Within harmonic transition-state theory on RPBE//rev-vdW-DF2, the reaction Ru(CH2CHCHCH2)(PhEt)* → Ru(cyclo[C(CHCH3)CHCHCHCHCH])(CH2CHCHCH2)* + H* on Ru(0001) precovered with 7.5 NH per nm² (1.59 nm² cell, PhEt: ethylbenzene) (remark: may be too fast, as any rise to the separated fragments isn't counted) is found to have a log10(reaction probability per collision from the gas) at 300 °C, site blocking by the layer ignored of -32.6.
Within harmonic transition-state theory on RPBE//rev-vdW-DF2, the dissociation of adsorbed MoO2Br2 into adsorbed MoOBr2 and O on Br-precovered Mo(110) (5.3 Br atoms per nm²) (surface cell area 1.12 nm²) (remark: the saddle has no imaginary mode on a rigid slab; the layer rearranges into a higher form than its reference, and a lower one may exist; may be too fast, as any rise to the separated fragments isn't counted) is found to have a log10(reaction probability per collision from the gas) at 300 °C, site blocking by the layer ignored of 0.0.